Calculated properties

- ordered Hf<sub>0.75</sub>Zr<sub>0.25</sub>O<sub>2</sub> (I-42m), neutral point defect Va<sub>Hf</sub> (site 2 of 2), supercell size: 24 atoms, reference: pure elements: r2SCAN meta-GGA (remark: doubtful: it includes the strain energy of another functional's geometry) formation enthalpy 18.8 eV
- ordered WS<sub>0.5</sub>Se<sub>1.5</sub> (Pmn2<sub>1</sub>), neutral point defect S<sub>W</sub> (next to 6 Se), supercell size: 24 atoms, reference: pure elements: rev-vdW-DF2 formation enthalpy 4.5 eV
- ZrNi2 (Fd-3m), neutral Zr-on-Ni antisite, 24-atom cell, Ni-rich: DFT (PBEsol) (remark: doubtful: it includes the strain energy of another functional's geometry) formation enthalpy 1.6 eV
- scheelite-type LuVO4 (I41/a), neutral V vacancy, 24-atom cell, from the pure elements: AM05 (remark: doubtful: it includes the strain energy of another functional's geometry) formation enthalpy 15.9 eV
- SnGeSiN<sub>4</sub> (Pm), neutral point defect Ge<sub>Sn</sub> (site 1 of 2), supercell size: 28 atoms, reference: pure elements: PET-MAD-S 1.6+D3(BJ) (machine-learned potential) formation enthalpy -1.6 eV
- Mg2SnSiN4 (I-4), neutral Si-on-Sn antisite, 32-atom cell, from the pure elements: SCAN (remark: doubtful: it includes the strain energy of another functional's geometry) formation enthalpy -3.0 eV
- Ba<sub>2</sub>HfZrO<sub>6</sub> (P4/mmm), neutral point defect Va<sub>O</sub> (next to 2 Zr), supercell size: 30 atoms, reference: pure elements: DFT (PBE) formation enthalpy 6.5 eV
- NaIn<sub>2</sub> (P6/mmm), neutral point defect Va<sub>Na</sub>, Na-rich limit, 36-atom supercell: WC (remark: doubtful: it includes the strain energy of another functional's geometry) formation enthalpy 1.0 eV
- Li<sub>2</sub>FeNiO<sub>4</sub> (I-4m2), neutral point defect Va<sub>Li</sub> (site 1 of 2), supercell size: 32 atoms, reference: pure elements: DFT-LDA formation enthalpy 3.1 eV
- AlGaMgO<sub>4</sub> (R3m), neutral point defect Va<sub>O</sub> (next to 1 Ga and 3 Mg), supercell size: 28 atoms, reference: pure elements: SevenNet-0 (machine-learned potential) formation enthalpy 5.8 eV
- HfSnSSe3 (P3m1), neutral Sn-on-Se antisite (site 2 of 3), 24-atom cell, from the pure elements: DFT-LDA (remark: doubtful: it includes the strain energy of another functional's geometry) formation enthalpy 2.7 eV
- LaNbO<sub>4</sub> (lanthanum orthoniobate) (I4<sub>1</sub>/a), neutral point defect Va<sub>O</sub>, supercell size: 24 atoms, reference: pure elements: WC formation enthalpy 6.3 eV
- ScGa<sub>2</sub>AlN<sub>4</sub> (P-42m), neutral point defect Va<sub>Al</sub>, supercell size: 32 atoms, reference: pure elements: MACE-MPA-0+D3(BJ) (machine-learned potential) formation enthalpy 7.4 eV
- HfTi2N3 (I4/mmm), neutral N vacancy (next to 1 Hf and 5 Ti), 30-atom cell, from the pure elements: DFT (PBE) formation enthalpy 2.9 eV
- WMoS<sub>3</sub>Se (R3m), neutral point defect W<sub>Se</sub>, supercell size: 24 atoms, reference: pure elements: rev-vdW-DF2 formation enthalpy 5.6 eV
- AlBN<sub>2</sub> (Cm), neutral point defect B<sub>i</sub>, supercell size: 32 atoms, reference: pure elements: PET-OMat-S (machine-learned potential) formation enthalpy 2.5 eV
- β-manganese(IV) oxide (P4<sub>2</sub>/mnm), neutral point defect F<sub>i</sub>, Mn-rich limit, 24-atom supercell: DFT-LDA (remark: doubtful: it includes the strain energy of another functional's geometry) formation enthalpy 2.5 eV
- luzonite-type In<sub>0.75</sub>Ga<sub>0.25</sub>As (P-43m), neutral point defect Ga<sub>As</sub>, supercell size: 32 atoms, reference: pure elements: DFT (PBEsol) (remark: doubtful: it includes the strain energy of another functional's geometry) formation enthalpy 1.9 eV
- alpha-quartz germanium oxide, neutral point defect F<sub>i</sub>, Ge-rich limit, 27-atom supercell: DFT (PBEsol) formation enthalpy 0.4 eV
- ordered Sn<sub>0.25</sub>Si<sub>0.75</sub>O<sub>2</sub> (Immm), neutral point defect Va<sub>Si</sub> (site 1 of 2), supercell size: 48 atoms, reference: pure elements: SevenNet-0+D3(BJ) (machine-learned potential) formation enthalpy 13.2 eV
- Bi<sub>3</sub>Te<sub>2</sub>Se (P3m1), neutral point defect Va<sub>Se</sub> (site 2 of 2), supercell size: 36 atoms, reference: pure elements: PBE+D3(BJ) (remark: doubtful) formation enthalpy 2.0 eV
- Ga<sub>2</sub>AlP<sub>3</sub> (P3m1), neutral point defect Cu<sub>i</sub>, supercell size: 24 atoms, reference: pure elements: PET-OMat-S+D3(BJ) (machine-learned potential) formation enthalpy 1.5 eV
- PtPdTe4 (P21/c), neutral Te vacancy (next to 1 Pd, 2 Pt and 1 Te), 24-atom cell, from the pure elements: rVV10 (remark: doubtful) formation enthalpy 1.5 eV
- TiSi<sub>2</sub>O<sub>6</sub> (C222), neutral point defect Va<sub>O</sub> (next to 1 Si and 1 Ti), supercell size: 36 atoms, reference: pure elements: DFT-LDA (remark: doubtful: it includes the strain energy of another functional's geometry) formation enthalpy 6.3 eV